Relaxed structures from a DFT study of the etch step (*N)2(*NH)SiCl + HF(g) + HF(g) → (*N)(*NH)SiClF + *NH + HF(g) (HF breaking the Si-N back bond (to *N), with a second HF as the proton's relay) on β-Si3N4(0001) with 6.0 Cl and 6.0 NH per nm²

They can include metastable forms, forms that only their symmetry keeps from distorting, and reference structures, such as a clean host or a free molecule. Many lattices were held, and may come from another functional. Learned potentials proposed many of the starting structures, and made any amorphous part.

A slab (9 Cl, 1 F, 28 H, 60 N and 45 Si atoms), relaxed in r2SCAN+rVV10 with the first 60 atoms held:
143
Lattice="13.1581 0 0 -6.5791 11.3953 0 0 0 27.5" pbc="T T F"
H 10.907 0.976 6
H 6.859 1.361 6
H 1.971 1.461 6
H 4.328 4.775 6
H 0.28 5.159 6
H 8.55 5.26 6
H -2.251 8.573 6
H 6.859 8.958 6
H 1.971 9.058 6
H 4.546 1.866 6.36
H -0.657 2.727 6.36
H 9.268 3.005 6.359
H -2.033 5.664 6.36
H 5.922 6.525 6.36
H 2.69 6.803 6.359
H 4.546 9.463 6.36
H -0.657 10.323 6.36
H -3.89 10.602 6.359
N 8.772 0 7.197
Si 10.487 0.212 7.197
Si 7.731 1.378 7.197
Si 1.52 2.207 7.197
N -0.203 2.392 7.197
N 4.609 2.426 7.197
N 8.752 2.779 7.197
N 2.193 3.798 7.197
Si 3.908 4.011 7.197
Si 1.152 5.177 7.197
Si 8.099 6.006 7.197
N -1.97 6.225 7.197
N 6.376 6.19 7.197
N 2.173 6.577 7.197
N -4.386 7.597 7.197
Si -2.672 7.809 7.197
Si 7.731 8.975 7.197
Si 1.52 9.804 7.197
N -0.203 9.989 7.197
N 4.609 10.023 7.197
N -4.406 10.375 7.197
N 4.386 0 8.649
N 10.985 1.02 8.649
N 1.97 1.372 8.649
N 6.782 1.406 8.649
Si 5.059 1.591 8.649
Si -1.152 2.42 8.649
Si 9.251 3.586 8.649
N -2.193 3.798 8.649
N 4.406 4.818 8.649
N 0.203 5.205 8.649
N 8.549 5.171 8.649
Si -1.52 5.39 8.649
Si 5.427 6.218 8.649
Si 2.672 7.384 8.649
N 4.386 7.597 8.649
N -2.173 8.617 8.649
N 1.97 8.969 8.649
N 6.782 9.003 8.649
Si 5.059 9.188 8.649
Si -1.152 10.017 8.649
Si -3.908 11.183 8.649
N 8.78 0.009 10.114
Si 10.501 0.216 10.111
Si 7.736 1.389 10.098
Si 1.509 2.213 10.082
N -0.213 2.394 10.112
N 4.632 2.428 10.092
N 8.763 2.787 10.098
N 2.19 3.802 10.144
Si 3.908 4.004 10.107
Si 1.155 5.188 10.109
Si 8.086 5.992 10.103
N -1.96 6.216 10.093
N 6.355 6.157 10.106
N 2.179 6.588 10.09
N 8.768 7.58 10.106
Si -2.674 7.798 10.095
Si 7.738 8.967 10.095
Si 1.517 9.814 10.094
N -0.211 9.986 10.097
N 4.623 10.023 10.096
N -4.395 10.36 10.087
N 2.046 1.347 11.428
Si 5.066 1.585 11.549
Si 2.698 7.412 11.526
N -2.195 8.617 11.548
N 1.99 8.983 11.539
N 6.792 8.984 11.547
Si 5.083 9.184 11.547
Si -3.898 11.165 11.542
N 11.003 1.022 11.582
N 6.782 1.407 11.552
Si -1.112 2.414 11.601
Si 9.267 3.588 11.557
N -2.174 3.79 11.64
N 4.344 4.814 11.586
N 0.21 5.221 11.573
N 8.561 5.166 11.552
Si -1.517 5.385 11.554
Si 5.407 6.191 11.566
N 4.406 7.599 11.617
Si -1.156 9.999 11.558
N -2.179 11.385 11.655
H 2.559 1.965 12.047
N 4.47 2.463 12.892
N 8.747 2.709 12.921
N 6.432 6.175 12.922
N -2.061 6.262 12.901
N 2.232 6.534 12.89
N -0.142 9.958 12.924
N 4.57 10.056 12.917
N -4.439 10.321 12.923
Si 10.449 0.193 12.998
Si 7.734 1.357 12.989
Si 3.812 4.018 13.038
Si 1.134 5.275 13.031
Si 8.112 6.014 12.989
Si -2.713 7.817 12.988
Si 7.732 8.958 12.996
Si 1.535 9.806 12.987
N 2.177 11.386 13.045
N -0.235 2.413 13.099
N 8.755 7.594 13.063
N 2.092 3.855 13.298
H 4.377 1.88 13.717
H -0.971 2.352 13.807
H 9.17 2.997 13.794
H -2.092 5.723 13.758
H 5.978 6.428 13.792
H 2.682 6.816 13.753
H 4.565 9.517 13.775
H -0.601 10.216 13.789
H -4.055 10.663 13.794
Si 1.207 2.558 13.978
F 2.222 1.331 14.128
Cl 6.686 1.378 14.761
Cl 4.448 4.851 14.821
Cl 8.617 5.138 14.793
Cl 0.122 5.636 14.779
Cl -2.2 8.681 14.792
Cl 2.058 8.94 14.788
Cl 6.714 8.958 14.794
Cl 10.877 0.983 14.867
Cl 0.688 2.695 15.953

A slab (9 Cl, 1 F, 28 H, 60 N and 45 Si atoms), relaxed in r2SCAN+rVV10 with the first 60 atoms held:
143
Lattice="13.1581 0 0 -6.5791 11.3953 0 0 0 27.5" pbc="T T F"
H 10.907 0.976 6
H 6.859 1.361 6
H 1.971 1.461 6
H 4.328 4.775 6
H 0.28 5.159 6
H 8.55 5.26 6
H -2.251 8.573 6
H 6.859 8.958 6
H 1.971 9.058 6
H 4.546 1.866 6.36
H -0.657 2.727 6.36
H 9.269 3.005 6.359
H -2.033 5.664 6.36
H 5.922 6.525 6.36
H 2.689 6.803 6.359
H 4.546 9.463 6.36
H -0.657 10.323 6.36
H -3.89 10.602 6.359
N 8.772 0 7.197
Si 10.487 0.212 7.197
Si 7.731 1.379 7.197
Si 1.52 2.207 7.197
N -0.203 2.392 7.197
N 4.609 2.426 7.197
N 8.752 2.779 7.197
N 2.193 3.798 7.197
Si 3.908 4.011 7.197
Si 1.152 5.177 7.197
Si 8.099 6.006 7.197
N -1.97 6.225 7.197
N 6.376 6.191 7.197
N 2.173 6.577 7.197
N -4.386 7.597 7.197
Si -2.672 7.809 7.197
Si 7.731 8.975 7.197
Si 1.52 9.804 7.197
N -0.203 9.989 7.197
N 4.609 10.023 7.197
N -4.406 10.375 7.197
N 4.386 0 8.649
N 10.985 1.02 8.649
N 1.97 1.372 8.649
N 6.783 1.406 8.649
Si 5.059 1.591 8.649
Si -1.152 2.42 8.649
Si 9.251 3.586 8.649
N -2.193 3.799 8.649
N 4.406 4.818 8.649
N 0.203 5.205 8.649
N 8.549 5.171 8.649
Si -1.52 5.389 8.649
Si 5.427 6.218 8.649
Si 2.672 7.384 8.649
N 4.386 7.597 8.649
N -2.173 8.617 8.649
N 1.97 8.969 8.649
N 6.782 9.003 8.649
Si 5.059 9.188 8.649
Si -1.152 10.017 8.649
Si -3.908 11.183 8.649
N 8.774 0.015 10.113
Si 10.493 0.22 10.106
Si 7.728 1.395 10.103
Si 1.51 2.206 10.097
N -0.217 2.412 10.115
N 4.601 2.42 10.09
N 8.764 2.789 10.101
N 2.181 3.802 10.142
Si 3.896 4.005 10.107
Si 1.152 5.19 10.113
Si 8.083 5.986 10.104
N -1.963 6.215 10.093
N 6.353 6.152 10.107
N 2.177 6.592 10.09
N 8.765 7.57 10.107
Si -2.679 7.799 10.093
Si 7.745 8.961 10.088
Si 1.515 9.82 10.09
N -0.211 9.985 10.094
N 4.62 10.029 10.092
N -4.35 10.317 10.066
N 1.945 1.277 11.449
Si 2.707 7.43 11.513
N -2.195 8.616 11.547
N 1.99 8.995 11.535
N 6.794 8.998 11.539
Si 5.085 9.192 11.54
Si -3.886 11.147 11.522
N 10.988 1.029 11.578
N 6.763 1.419 11.55
Si 5.037 1.599 11.558
Si -1.126 2.419 11.593
Si 9.265 3.589 11.563
N 4.324 4.819 11.584
N 0.208 5.246 11.585
N 8.559 5.166 11.555
Si -1.52 5.395 11.557
Si 5.399 6.188 11.564
N 4.413 7.608 11.602
Si -1.159 10.001 11.551
N -2.182 11.388 11.637
N -2.172 3.796 11.656
H 1.172 1.254 12.114
N 4.468 2.477 12.9
N 8.741 2.709 12.924
N 6.426 6.179 12.918
N -2.073 6.262 12.905
N 2.253 6.575 12.887
N -0.152 9.959 12.92
N 4.565 10.065 12.909
N -4.442 10.322 12.905
Si 10.425 0.193 12.986
Si 7.714 1.367 12.989
N -0.175 2.275 13.047
Si 3.776 4.01 13.03
Si 1.128 5.352 13.045
Si 8.104 6.016 12.989
Si -2.719 7.818 12.986
Si 7.727 8.958 12.988
Si 1.524 9.809 12.984
N 2.158 11.393 13.042
N 8.749 7.596 13.061
N 2.054 3.915 13.332
H -0.859 1.924 13.73
H 4.32 1.882 13.708
H 2.721 6.846 13.743
H 9.167 2.994 13.798
H -2.116 5.717 13.758
H 5.963 6.387 13.796
H 4.564 9.527 13.768
H -0.612 10.217 13.786
H -3.971 10.595 13.758
Si 1.128 2.703 14.067
Cl 6.675 1.379 14.763
Cl 4.432 4.863 14.809
Cl 8.601 5.141 14.795
Cl 0.131 5.793 14.781
Cl -2.218 8.698 14.788
Cl 2.054 8.964 14.792
Cl 6.708 8.968 14.785
Cl 10.872 0.99 14.859
Cl 2.322 1.25 14.911
F 0.39 3.087 15.422
